First-principles data

We ran PBEsol on Ga6PAs5 (C2) and found that its lowest optical phonon at the zone centre (negative if imaginary) is 74.90 cm⁻¹.

When BaMg5Ga2 (Immm) is calculated with PET-MAD-S 1.6 (machine-learned potential), the lowest optical phonon at the zone centre (negative if imaginary) is 72.68 cm⁻¹.

We ran rVV10 on ordered In0.5Ga0.5Se (Pmm2) and found that its lowest optical phonon at the zone centre (negative if imaginary) is 16.98 cm⁻¹.

We ran PBEsol on MnPt6Zn5 (Cmmm) (remark: not the ground state) and found that its lowest optical phonon at the zone centre (negative if imaginary) is 76.22 cm⁻¹.

When Zr4FeCu3 (P4/mmm) is calculated with PBEsol, the lowest optical phonon at the zone centre (negative if imaginary) is 47.73 cm⁻¹.

When LaRh4Ge2 (P42/mnm) is calculated with PBEsol, the lowest optical phonon at the zone centre (negative if imaginary) is 73.83 cm⁻¹.

When Hf2NbWC4 (C2/m) is calculated with PBEsol, the lowest optical phonon at the zone centre (negative if imaginary) is 105.3 cm⁻¹.

We ran PET-OMAD-S (machine-learned potential) on YTi2S4I (P4/mmm) and found that its lowest optical phonon at the zone centre (negative if imaginary) is 38.32 cm⁻¹.

We ran MACE-MPA-0 (machine-learned potential) on ScCoGe (P-62m) and found that its lowest optical phonon at the zone centre (negative if imaginary) is 97.89 cm⁻¹.

We ran PET-OMAD-S (machine-learned potential) on YScPt (P-62m) and found that its lowest optical phonon at the zone centre (negative if imaginary) is 65.83 cm⁻¹.

We ran r2SCAN on GdScO3 (P21/m) and found that its lowest optical phonon at the zone centre (negative if imaginary) is 107.7 cm⁻¹.

We ran PBEsol on Ti2TaRu6Al3 (P-3m1) and found that its lowest optical phonon at the zone centre (negative if imaginary) is 95.25 cm⁻¹.

We ran PBEsol on YSc2Te4 (C2/m) and found that its lowest optical phonon at the zone centre (negative if imaginary) is 69.95 cm⁻¹.

We ran r2SCAN on Nb6MoCr (I4/mmm) and found that its lowest optical phonon at the zone centre (negative if imaginary) is 115.3 cm⁻¹.

When SrAgVTe3 (P21/m) is calculated with PBEsol, the lowest optical phonon at the zone centre (negative if imaginary) is 40.10 cm⁻¹.

We ran PBEsol on Ti5In2Sn (I4/mmm) and found that its lowest optical phonon at the zone centre (negative if imaginary) is 99.29 cm⁻¹.

We ran MACE-MPA-0 (machine-learned potential) on AgP3O8 (C2/m) and found that its lowest optical phonon at the zone centre (negative if imaginary) is -45.37 cm⁻¹.

When ScSbTe (Pnma) is calculated with PET-OMAD-S (machine-learned potential), the lowest optical phonon at the zone centre (negative if imaginary) is 64.32 cm⁻¹.

We ran PET-OMat-S (machine-learned potential) on ordered PbS0.2Se0.6Te0.2 (I4mm) and found that its lowest optical phonon at the zone centre (negative if imaginary) is -52.82 cm⁻¹.

We ran PBEsol on CaPdNiAl5 (Imm2) and found that its lowest optical phonon at the zone centre (negative if imaginary) is 108.2 cm⁻¹.

We ran MACE-MPA-0 (machine-learned potential) on BeHgZn3Te5 (Imm2) and found that its lowest optical phonon at the zone centre (negative if imaginary) is 25.29 cm⁻¹.

When ZrPd4Zn5 (P4/mmm) is calculated with MACE-MPA-0 (machine-learned potential), the lowest optical phonon at the zone centre (negative if imaginary) is 53.54 cm⁻¹.

We ran PBEsol on ordered Mg0.4Cd0.6Se0.4Te0.6 (Cm) and found that its lowest optical phonon at the zone centre (negative if imaginary) is 33.21 cm⁻¹.

When Sc5GeSe5 (C2/m) is calculated with PET-OMat-S (machine-learned potential), the lowest optical phonon at the zone centre (negative if imaginary) is 81.86 cm⁻¹.

When MnMoP2 (P63/mmc) is calculated with MACE-MPA-0 (machine-learned potential), the lowest optical phonon at the zone centre (negative if imaginary) is 117.0 cm⁻¹.

We ran MACE-MPA-0 (machine-learned potential) on Ba2Sr7 (P-3m1) and found that its lowest optical phonon at the zone centre (negative if imaginary) is 31.44 cm⁻¹.

When SrCuBiS3 (P21/m) is calculated with MACE-MPA-0+D3(BJ) (machine-learned potential), the lowest optical phonon at the zone centre (negative if imaginary) is 43.06 cm⁻¹.

When TiP2S6 (R3) is calculated with rVV10, the lowest optical phonon at the zone centre (negative if imaginary) is 108.9 cm⁻¹.

We ran PBEsol on Zn4Al (R-3m) and found that its lowest optical phonon at the zone centre (negative if imaginary) is 60.06 cm⁻¹.

When Au6Cu5In (P2/m) is calculated with PET-OMat-S (machine-learned potential), the lowest optical phonon at the zone centre (negative if imaginary) is 28.55 cm⁻¹.

When Pt2AuSn6 (P-31m) is calculated with PBEsol, the lowest optical phonon at the zone centre (negative if imaginary) is 49.26 cm⁻¹.

When Hf4Fe (I4/m) is calculated with PET-OMat-S (machine-learned potential), the lowest optical phonon at the zone centre (negative if imaginary) is 21.56 cm⁻¹.